Computed values

Task: estimate the r2SCAN+rVV10 result for an isolated slab with 6 metal-atom layers built from bulk P21/c ZrO₂ in the (1̄11) orientation (bare, 1 Ce substituting Zr per 44 Å² of cell area, dopants in the first cation layer at the surface) (remark: this method missed its lab check).
Answer: Ce segregation energy relative to the film centre, negative when favourable -0.925 eV per Ce

Q: What does PBEsol on r2SCAN+rVV10 geometries give for a freestanding (110)-oriented rutile TiO₂ (P42/mnm) film 6 cation layers thick (2×1 cell with bare faces: 1 Ce substituted for Ti, 38 Å² cell, dopant layer = 2nd cation layer from the surface) (remark: the same calculation in r2SCAN+rVV10 missed its lab check)?
A: The Ce segregation energy relative to the film centre, negative when favourable is -0.065 eV per Ce.